Computed values

| Compound | Symmetry | System | Functional | Result |
|---|---|---|---|---|
| TiC (titanium carbide) | Fm-3m | randomly distributed H_C substitutional defects, 5.8 per 100 lattice sites, or 12% of the C sites | DFT-PBEsol | closest H···H contact 2.90 Å; d_min(H–C) 2.90 Å; d_min(H–Ti) 2.05 Å; closest C···C contact 2.98 Å; d_min(C–Ti) 2.02 Å; closest Ti···Ti contact 2.86 Å |
| TaC (tantalum carbide) | Fm-3m | randomly distributed H_C substitutional defects, 12.0 per 100 lattice sites, or 24% of the C sites | DFT-PBEsol | closest H···H contact 2.81 Å; d_min(H–C) 2.93 Å; d_min(H–Ta) 2.02 Å; closest C···C contact 3.04 Å; d_min(C–Ta) 2.13 Å; closest Ta···Ta contact 3.02 Å |